Computed values

Within DFT (r2SCAN), a Ga atom (bonded to 4 O; to 5 O without the defect; 2.88 Å from the defect) at an O vacancy holding two H (charge +2; as one H on metal and a hydroxyl; the missing O was bonded to 3 In and 1 Zn; nearest metals Zn at 1.9 Å, In at 2.1 Å, In at 2.2 Å, Ga at 3.7 Å and In at 3.8 Å) in amorphous In-Ga-Zn oxide (In:Ga:Zn = 2:1:2) (remark: such values missed their lab check; a learned potential made the glass) is found to have a ⁷¹Ga quadrupole coupling C_Q (eQV_zz/h) of 22.2 MHz and a quadrupolar asymmetry of 0.83.

Within DFT (r2SCAN), P on Te's site next to interstitial H in ZnTe in F-43m (in its lowest form at each charge) (remark: the pair may not be bound; not checked against measurements) is found to have a ΔV_rel (q = -2, EF = EV) of -13.6 Å^3, a relaxation volume for q = -2, EF at the CBM of -46.0 Å^3, a minimum dE_f/dε over defect orientations for biaxial tensile strain in the (001) plane, q = -2, EF at the VBM of 22 meV/%, a biaxial strain coefficient of the defect formation energy ((001) plane, tensile positive), highest value over all orientations, charge state -2, Fermi energy at the valence-band edge of 52 meV/%, a strain derivative of the defect formation energy for uniaxial stress along [110] (tensile strain positive), charge state -2, EF at the VBM, minimum over defect orientations of 7 meV/% and an upper limit over orientations of the formation energy vs. tensile strain slope, uniaxial stress along [110], charge -2, Fermi energy at the valence band edge of 32 meV/%.

the step H2O2* + Cl* → OOH* + HCl* on Rh(111) with a preadsorbed Cl coverage of 6.0 nm⁻² (slab cell with a surface area of 1.01 nm²) was studied in r²SCAN+rVV10//rev-vdW-DF2 (remark: not checked against measurements; an adsorbed state may be short-lived; the slab's lower magnetic state isn't used), where its reaction energy at infinite separation of the adsorbed species equals 1.09 eV.

Within DFT (r2SCAN), Be on Si's site next to interstitial O in 4H-SiC in P63mc (4H polytype, charge -1, Cs symmetry, local vibrational mode: the 4th highest of 4, mostly of atoms other than the defect's O and Be, in a phonon gap) is found to have a fractional contribution to the mode kinetic energy from a C neighbour 1.93 Å away from the Be of the defect of 0.51, a fraction of the mode's kinetic energy on a nearby Si atom (larger contribution of 2 such atoms) of 0.11, a fractional contribution of a nearby silicon atom to the kinetic energy of the mode (lesser of 2 such contributions) of 0.06 and a KE(defect Be)/KE(mode) of 0.06.

Within r²SCAN+rVV10, a 2-atom Al cluster on the β-Si3N4(10-10) surface terminated by 4.5 NH2 and 4.5 NH per nm² (lowest in energy among the flat-lying isomers) is found to have a minimum Al–Al distance within the cluster of 2.55 Å, a shortest adsorbate–N(surface) distance of 2.05 Å, a total Bader charge of the cluster of 0.25 e, a net spin magnetization of the cluster by Hirshfeld partitioning of 1.6 μ_B and an E_adh, frozen free-cluster reference (positive = bound) of 1.99 eV.

Within harmonic transition-state theory on optB88-vdW//rev-vdW-DF2, the reaction SiH3N(CH3)2* → SiH2N(CH3)2* + H* on Si-terminated TaSi2(10-12) precovered with 7.9 Br per nm² (1.53 nm² cell) (remark: the same calculation in rev-vdW-DF2 missed its lab check on clean surfaces' barriers; the surface itself rearranges; an adsorbed state may be short-lived; it may split as it lands; the layer has a lower arrangement that the search missed; the layer rearranges into a higher form than its reference, and a lower one may exist; may include a further rebuilding of the surface; may be too fast, as any rise to the separated fragments isn't counted) is found to have a decadic logarithm of the forward rate coefficient in s⁻¹ at 200 °C of -5.0, a decadic logarithm of the forward rate coefficient in s⁻¹ at 300 °C of -2.3 and a decadic logarithm of the forward rate coefficient in s⁻¹ at 400 °C of -0.4.

the reaction 1/2 [Cu(iPr-amd)]2(g) + 2 [AlH(CH3)2]2(g) → CuAl(s) + Al(iPr-amd)(CH3)2(g) + 2 Al(CH3)3(g) + 2 H2(g) (iPr-amd: N,N'-diisopropylacetamidinate) was studied in rev-vdW-DF2 (remark: this method missed its lab check, putting depositions too far uphill), where its reaction energy (electronic) equals -1.20 eV, its free energy change of the reaction at 200 °C, 1 bar of each gas equals -3.02 eV, its free energy change of the reaction at 300 °C, 1 bar of each gas equals -3.37 eV and its free energy change of the reaction at 400 °C, 1 bar of each gas equals -3.72 eV.

the aqueous oxidation of the In-Sb bond of In(OH)2(H2O)-SbH2 (a cluster model of InSb) by Br2 (3 further explicit waters, etchant at 1 mol/L, multistep oxidation) was studied in ωB97M-V/SMD//B3LYP-D4 (remark: this method missed its lab check; includes the metal's uptake of water; the metal may hold too few waters), where its relative Gibbs free energy of INT1 vs. separated reactants (bond intact, oxidant split, no new non-water group on the metal, 25 °C) equals -180.6 kJ mol⁻¹, its Gibbs energy of the second intermediate relative to the separated reactants, with the bond intact and no new group other than water on the metal after the oxidant has split, 25 °C equals -201.6 kJ mol⁻¹, its G_rel of the 3rd TS (In-Sb bond-breaking step, T = 25 °C, zero at isolated reactants) equals -173.1 kJ mol⁻¹ and its free energy of the product complex with respect to the isolated reactants at 25 °C equals -284.6 kJ mol⁻¹.

Within rev-vdW-DF2, a bilayer of ZrSSe (Se-Zr-S from the bottom) on GaSe sliding from AbbA BaC to AbbA CbA stacking (bottom-up stacking notation, uppercase anions, strained into a commensurate 1×1 cell) (remark: not checked against measurements) is found to have a lattice parameter a of 3.748 Å, an electrostatic potential step change (top − bottom, in vacuum) of -66.1 mV and a 2D ferroelectric polarization (half the magnitude of the out-of-plane dipole change per area on switching) of 0.293 pC/m.

Mg on Ga's site at the Ga core of the 30° Shockley partial in GaP in F-43m (Burgers vector 1/6⟨112⟩, line along ⟨110⟩, glide plane (111), core structure: glide set, with its core atoms paired along the line, one defect per 15.4 Å of line) was studied in DFT (r2SCAN), where its distance between Mg and its closest neighboring atom at the core, charge -1 equals 2.49 Å, its Löwdin atomic charge of Mg at the dislocation core (defect charge state -1) equals 1.44 e, its distance of the lowest-energy site from the dislocation core centre, charge state -1 equals 3.1 Å and its excess Voronoi volume of its most stable site in the clean dislocation core, for charge state -1 equals 5.1 %.

The reaction Si-H + HBr → Si-Br + H2 of one molecule with one Si-H bond in amorphous SiC:H with a hydrogen content of 42 at.% (simulation cell Si40C44H60) (mean value for 3 representative bonds) was studied in PBE0-D3(BJ) on r²SCAN+rVV10 geometries (remark: barely checked against measurements; the glass is a bond-switching model; probably about 0.2 eV too low, to judge by coupled cluster on molecules; a higher saddle may lie on the way; at some sites it includes a lasting rearrangement of the glass), where its transition-state energy relative to the gas-phase molecule and pristine glass equals 1.52 eV.

SiCl2F2 adsorbed on Ru/Si-terminated CsCl-type RuSi(110) precovered with 12.3 F per nm² (0.97 nm² cell) was studied in RPBE//rev-vdW-DF2 (remark: the same calculation in rev-vdW-DF2 missed its lab check on clean surfaces; the surface itself rearranges; the layer rearranges into a lower form than its reference; the layer has a lower arrangement that the search missed; may include a further rebuilding of the surface), where its ΔE_ads (negative for stable adsorption) equals 0.14 eV and its weakening of adsorption relative to the clean surface (positive if weaker) equals -0.11 eV.